FeO2 (iron dioxide) (I-42d) by HSE06 -> site magnetic moment (max.) 2.90 μB, saturation magnetization 0.00 T
Mn2ThB2 (I4/mmm) by r²SCAN (remark: the magnetic order is undecided) -> site magnetic moment (max.) 1.94 μB, saturation magnetization 0.65 T, absolute spin polarisation at the Fermi level 42 %, lowest energy among non-FM spin configurations, referenced to FM 4.9 meV per magnetic atom